1. hexagonal palladium silicide: DFT-r2SCAN (remark: doubtful: it includes the strain energy of another functional's geometry) formation energy -0.68 eV per atom [experiment: formation enthalpy -240 kJ/mol (298 K)]
2. coesite (silica): PBEsol+D3(BJ) (remark: doubtful: it includes the strain energy of another functional's geometry) formation energy -2.84 eV per atom [experiment: formation enthalpy -905.47 kJ/mol (coesite, 298 K)]
3. Pd16SbPI2 (I-4): DFT-PBE formation energy -0.11 eV per atom
4. rubidium hexabromoantimonate(IV) (Fm-3m): PET-MAD-S 1.6 (machine-learned potential) formation energy -1.40 eV per atom
5. ZrTiTe2Se2, atomically thin sheet: r2SCAN+SOC (remark: doubtful: it includes the strain energy of another functional's geometry) formation energy -1.13 eV per atom
6. BiSb3SeTe5 (Cm), atomically thin sheet, 1 ML: PET-OMat-S+D3(BJ) (machine-learned potential) formation energy -0.09 eV per atom
7. antimony selenide (Pnma), atomically thin sheet, 1 ML: PBE+D3 (remark: doubtful: it includes the strain energy of another functional's geometry) formation energy -0.13 eV per atom
8. MoVS4 (Pmmn), sheet, 1 layer: PBE+D3(BJ) formation energy -0.88 eV per atom
9. Ni4AgCuSnSb (I-4m2): BLYP (remark: doubtful: it includes the strain energy of another functional's geometry) formation energy 0.16 eV per atom
10. Ta2S5 (C2/m), atomically thin sheet, 1 ML: PET-OMat-S (machine-learned potential) (remark: doubtful: it includes the strain energy of another functional's geometry) formation energy -0.85 eV per atom
11. In3GaAlPAs4 (Cm): PET-OMat-S (machine-learned potential) formation energy -0.30 eV per atom
12. YTaMoW3 (R3m): DFT-PBEsol formation energy 0.10 eV per atom
13. antimony tribromide (C2/m), atomically thin sheet, 1 ML: PET-OMat-S+D3(BJ) (machine-learned potential) formation energy -0.84 eV per atom
14. ZrMoN2 (P-6m2): PET-MAD-S 1.6 (machine-learned potential) formation energy -1.07 eV per atom
15. CdMgSSe (R3m): MACE-MPA-0 (machine-learned potential) formation energy -0.98 eV per atom
16. CoNi2Si6 (P-3m1): MACE-MPA-0 (machine-learned potential) formation energy -0.41 eV per atom
17. HfSSe (P2/m): PBE+D3(BJ) formation energy -1.51 eV per atom
18. orthorhombic germanium selenide, atomically thin sheet, 1 ML: PET-MAD-S 1.6 (machine-learned potential) (remark: doubtful: it includes the strain energy of another functional's geometry) formation energy -0.12 eV per atom
19. wurtzite cadmium telluride: DFT (LDA) (remark: doubtful: it includes the strain energy of another functional's geometry) formation energy -0.37 eV per atom [experiment: CdTe (F-43m): formation enthalpy -24 kcal/mol (300 K)]
20. Al2ScGaO6 (Cm): DFT-PBE formation energy -2.77 eV per atom
21. PdZnAl4 (I422): DFT (LDA) (remark: doubtful: it includes the strain energy of another functional's geometry) formation energy -0.31 eV per atom
22. CdBi2O6 (Pmn21): MACE-MPA-0+D3(BJ) (machine-learned potential) formation energy -1.02 eV per atom
23. CsKBr2 (R-3m): SCAN (remark: doubtful: it includes the strain energy of another functional's geometry) formation energy -2.07 eV per atom
24. Fe2Ni2B3 (C2/c): TPSS (remark: doubtful: it includes the strain energy of another functional's geometry) formation energy -0.24 eV per atom